Calculated properties

According to LC-ωPBE-D3(BJ)/SMD//B3LYP-D4, OH⁻ attack with Si–N bond breaking at the SiF2-NH site of a SiF2NH(SiH2NH) ring cluster representing silicon nitride in aqueous medium (3 further explicit waters, etchant at 1 mol/L, associative path) (remark: this method missed its lab check) has a relative Gibbs energy of the pre-reactive complex (25 °C, separated reactants as zero) of 40.1 kJ mol⁻¹, a G(TS1) − G(separated reactants) for Si–O bond formation with H transfer at 25 °C of 42.8 kJ mol⁻¹, a Gibbs free energy of the intermediate (adduct) relative to the separated reactants at 25 °C of -49.9 kJ mol⁻¹, a Gibbs free energy of TS2 (Si–N bond cleavage with 2 H transfers) relative to the separated reactants at 25 °C of -45.4 kJ mol⁻¹ and a free energy of the product complex with respect to the isolated reactants at 25 °C of -151.9 kJ mol⁻¹. At the ωB97M-V/SMD//B3LYP-D4 level, aqueous Si-O scission with HF2⁻ as the etching species (Si(OSiH3)(OH)2-OSiH3 cluster for SiO2) (6 further explicit waters, etchant at 1 mol/L, associative path) (remark: this method missed its lab check) shows a relative Gibbs energy of the pre-reactive complex (25 °C, separated reactants as zero) of 23.9 kJ mol⁻¹, a Gibbs free energy change at 25 °C from the separated reactants to transition state 1 (Si-F bond-forming step) of 43.6 kJ mol⁻¹, a Gibbs free energy of the first intermediate (adduct) relative to the separated reactants at 25 °C of 36.0 kJ mol⁻¹, a ΔG(IM2) relative to isolated reactants (adduct, T = 25 °C) of 36.6 kJ mol⁻¹, a TS3 free energy vs. free reactants (Si-O bond rupture, 25 °C) of 37.0 kJ mol⁻¹ and a free energy of the product complex with respect to the isolated reactants at 25 °C of 23.5 kJ mol⁻¹. At the ωB97M-V/C-PCM//B3LYP-D4 level, the aqueous cleavage of the Si-C bond of SiF3-CH2Si(OH)3 (a cluster model of SiC or SiCO) by acid hydrolysis with H3O⁺ (3 further explicit waters, etchant at 1 mol/L, associative path) (remark: this method missed its lab check; probably too high, as the hydronium must stay beside the bond) shows a relative Gibbs energy of the pre-reactive complex (25 °C, separated reactants as zero) of 38.5 kJ mol⁻¹, a G(TS1) − G(separated reactants) for Si–O bond formation with H transfer at 25 °C of 108.8 kJ mol⁻¹, a Gibbs free energy of the intermediate (adduct) relative to the separated reactants at 25 °C of 90.4 kJ mol⁻¹, a Gibbs free energy change ΔG on going from the separated reactants to the second TS (Si–C scission and hydrogen transfer) at 25 °C of 198.1 kJ mol⁻¹ and a free energy of the product complex with respect to the isolated reactants at 25 °C of -40.9 kJ mol⁻¹. At the LC-ωPBE-D3(BJ)/SMD//B3LYP-D4 level, the aqueous cleavage of the Si-O bond of Si(C(CH3)3)(CH3)2-OSiH3 (a cluster model of a silylated oxide or low-k film) by OH⁻ (3 further explicit waters, etchant at 1 mol/L, associative path) (remark: this method missed its lab check) shows a relative Gibbs energy of the pre-reactive complex (25 °C, separated reactants as zero) of 35.3 kJ mol⁻¹, a Gibbs free energy change at 25 °C from the separated reactants to transition state 1 (Si-O bond-forming step) of 97.9 kJ mol⁻¹, a Gibbs free energy of the intermediate (adduct) relative to the separated reactants at 25 °C of 90.4 kJ mol⁻¹, a G_rel(TS2) at 25 °C (Si–O bond rupture, isolated reactants = 0) of 100.5 kJ mol⁻¹ and a free energy of the product complex with respect to the isolated reactants at 25 °C of 10.7 kJ mol⁻¹. According to PBE0-D3(BJ)/SMD//B3LYP-D4, the aqueous oxidation of the Si-Ge bond of SiH2-Ge on an edge of a ten-atom cage cut from silicon and capped with H, as on a (100) face, with Si elsewhere (a cluster model of SiGe) by HO2⁻ (3 further explicit waters, etchant at 1 mol/L, multistep oxidation) (remark: this method missed its lab check) has a relative Gibbs energy of the pre-reactive complex (25 °C, separated reactants as zero) of 18.9 kJ mol⁻¹, a Gibbs free energy change at 25 °C from the separated reactants to transition state 1 (Si-O bond-forming step) of 47.0 kJ mol⁻¹, a Gibbs free energy of the intermediate (adduct) relative to the separated reactants at 25 °C of 10.5 kJ mol⁻¹, a ΔG(TS2) vs. separated reactants (Ge–O forming, Si–Ge and O–O breaking, 25 °C) of 42.1 kJ mol⁻¹ and a free energy of the product complex with respect to the isolated reactants at 25 °C of -365.7 kJ mol⁻¹. According to ωB97M-V/SMD//B3LYP-D4, the aqueous cleavage of the Sn-O bond of Sn(OH)3-OZn(OH)(H2O)2 (a cluster model of an oxide of In, Ga, Zn or Sn, such as IGZO or ITO) by H3PO4 (3 further explicit waters, etchant at 1 mol/L, a path on which the metal first binds the new group) (remark: this method missed its lab check; includes the metal's uptake of water; the metal may hold too few waters; forms with a further bridge, which can be much lower, were left out) has a relative Gibbs energy of the pre-reactive complex (25 °C, separated reactants as zero) of -125.1 kJ mol⁻¹, a Gibbs free energy change at 25 °C from the separated reactants to transition state 1 (Sn-O bond-forming step) of -111.5 kJ mol⁻¹, a G(first intermediate) − G(separated reactants) at 25 °C (intermediate with the bond intact and a new non-water group on the metal) of -163.3 kJ mol⁻¹, a relative Gibbs energy ΔG of INT2 (bond uncleaved, incoming non-water group bound to the metal, 25 °C, separated reactants as zero) of -131.7 kJ mol⁻¹, a TS3 free energy vs. free reactants (Sn-O bond rupture, 25 °C) of -121.2 kJ mol⁻¹ and a free energy of the product complex with respect to the isolated reactants at 25 °C of -140.4 kJ mol⁻¹. At the ωB97M-V/SMD//B3LYP-D4 level, the aqueous cleavage of the Si-O bond of Si(NH2)3-OSiH3 (a cluster model of silicon oxynitride) by H2PO4⁻ (3 further explicit waters, etchant at 1 mol/L, associative path) (remark: this method missed its lab check) shows a relative Gibbs energy of the pre-reactive complex (25 °C, separated reactants as zero) of 13.7 kJ mol⁻¹, a G(TS1) − G(separated reactants) for Si–O bond formation with H transfer at 25 °C of 39.2 kJ mol⁻¹, a Gibbs free energy of the first intermediate (adduct) relative to the separated reactants at 25 °C of -13.8 kJ mol⁻¹, a Gibbs free energy of the second transition state (H transfer) relative to the separated reactants at 25 °C of 1.4 kJ mol⁻¹, a ΔG(IM2) relative to isolated reactants (adduct, T = 25 °C) of -26.0 kJ mol⁻¹ and an Int3 adduct free energy vs. free reactants (25 °C) of 9.8 kJ mol⁻¹. At the r2SCAN-D4/SMD//B3LYP-D4 level, the reaction Si(SiH3)(OH)2-SiH3 + F⁻ (Si-Si cleavage, aqueous, Si cluster model) (4 further explicit waters, etchant at 1 mol/L, associative path) (remark: this method missed its lab check) shows a relative Gibbs energy of the pre-reactive complex (25 °C, separated reactants as zero) of -0.2 kJ mol⁻¹, a Gibbs free energy change at 25 °C from the separated reactants to transition state 1 (Si-F bond-forming step) of 38.3 kJ mol⁻¹, a Gibbs free energy of the first intermediate (adduct) relative to the separated reactants at 25 °C of 23.0 kJ mol⁻¹, a ΔG‡ of TS2 (Si–Si scission, 25 °C) measured from the separated reactants of 35.1 kJ mol⁻¹, a Gibbs free energy change at 25 °C from the separated reactants to the second intermediate, with the bond broken and a new group bonded to the central atom of 14.8 kJ mol⁻¹ and a free energy of the product complex with respect to the isolated reactants at 25 °C of -88.7 kJ mol⁻¹.